Calculated properties

dissociation of adsorbed MoF6 into adsorbed MoF5 and F on H-precovered Mo(110) (5.3 H atoms per nm²), 1.12 nm² of surface per periodic cell by harmonic transition-state theory on optB88-vdW//rev-vdW-DF2 (remark: the same calculation in rev-vdW-DF2 missed its lab check on clean surfaces' barriers; DFT didn't follow the whole path; the saddle is mainly another motion than the bond's breaking; may be too fast, as any rise to the separated fragments isn't counted; further bonds break past the saddle) → log₁₀ of the forward rate constant kf (s⁻¹) at 200 °C 7.9, log₁₀ of the forward rate constant kf (s⁻¹) at 300 °C 8.6, log₁₀ of the forward rate constant kf (s⁻¹) at 400 °C 9.1
SiClCH3* dissociation into CH3* and SiCl* on Ru(0001) by harmonic transition-state theory on r²SCAN+rVV10//rev-vdW-DF2 (remark: the same calculation in rev-vdW-DF2 missed its lab check on barriers) → log₁₀ of the forward rate constant kf (s⁻¹) at 200 °C 5.5, log₁₀ of the forward rate constant kf (s⁻¹) at 300 °C 6.7, log₁₀ of the forward rate constant kf (s⁻¹) at 400 °C 7.6, log10 of the reverse rate coefficient in s⁻¹ per surface site at 300 °C, for unit coverages of the reacting species 5.2